## fourth transition state in the aqueous cleavage of the Hf-O bond of Hf(OH)2F-OHf(OH)3 (a cluster model of HfO2) by H2O2 (keeping its O-O bond), 3 further explicit waters, etchant at 1 mol/L, a path on which the metal first binds the new group; at this point: Hf-O breaks
ωB97M-V/SMD//B3LYP-D4 results
Wiberg bond index of the Hf–O bond to the leaving group: 0.06
intrinsic atomic orbital partial charge on the central hafnium atom: 1.76 e
IAO atomic charge on the departing O atom: -0.83 e

## first transition state for Hf–O bond cleavage in Hf(OH)2F-OHf(OH)3 (HfO2 cluster model) by H3PO4 in water, 3 further explicit waters, etchant at 1 mol/L, a path on which the metal first binds the new group; at this point: Hf-O forms
ωB97M-V/SMD//B3LYP-D4 results
Wiberg bond index of the Hf–O bond to the leaving group: 0.84
Wiberg index for the partially formed Hf-O bond: 0.10

## the second transition state in the aqueous cleavage of the Hf-O bond of Hf(OSiH3)2(OH)-OSiH3 (a cluster model of a silicate of Hf) by H2O2 (keeping its O-O bond), 3 further explicit waters, etchant at 1 mol/L, a path on which the metal first binds the new group; at this point: 2 H transfers
ωB97M-V/SMD//B3LYP-D4 results
Wiberg bond index of the Hf–O bond to the leaving group: 0.43
intrinsic atomic orbital partial charge on the central hafnium atom: 1.65 e
IAO atomic charge on the departing O atom: -0.93 e

## the second intermediate in the aqueous cleavage of the Hf-O bond of HfF3-OHf(OH)3 (a cluster model of HfO2) by H2O2 (keeping its O-O bond), 3 further explicit waters, etchant at 1 mol/L, a path on which the metal first binds the new group; at this point: with the bond whole and a new group other than water on the metal
ωB97M-V/SMD//B3LYP-D4 results
Wiberg bond index of the Hf–O bond to the leaving group: 0.46
intrinsic atomic orbital partial charge on the central hafnium atom: 1.80 e
IAO atomic charge on the departing O atom: -0.82 e

## the transition state in the aqueous cleavage of the Hf-O bond of HfF3-OSi(OH)3 (a cluster model of a silicate of Hf) by water, 3 further explicit waters, in pure water, hydrolysis; at this point: Hf-O breaks
ωB97M-V/SMD//B3LYP-D4 results
Wiberg bond index of the Hf–O bond to the leaving group: 0.13
intrinsic atomic orbital partial charge on the central hafnium atom: 1.86 e
IAO atomic charge on the departing O atom: -0.90 e

## the second transition state in the aqueous cleavage of the Hf-O bond of Hf(OSiH3)2(OH)-OSiH3 (a cluster model of a silicate of Hf) by HCl, 3 further explicit waters, etchant at 1 mol/L, its parts already together, a path on which the metal first binds the new group; at this point: 2 H transfers
ωB97M-V/SMD//B3LYP-D4 results
Wiberg bond index of the Hf–O bond to the leaving group: 0.43
intrinsic atomic orbital partial charge on the central hafnium atom: 1.61 e
IAO atomic charge on the departing O atom: -0.92 e

## the second transition state in the aqueous cleavage of the Hf-O bond of HfF3-OSi(OH)3 (a cluster model of a silicate of Hf) by HF, 3 further explicit waters, etchant at 1 mol/L, a path on which the metal first binds the new group; at this point: H transfer
ωB97M-V/SMD//B3LYP-D4 results
Wiberg bond index of the Hf–O bond to the leaving group: 0.40